- SnRh6Mg5 in C2/m, neutral C at an interstitial site, 36 atoms/cell: rev-vdW-DF2 average DOS within approximately ±0.4 eV of the Fermi level 0.352 states/eV per atom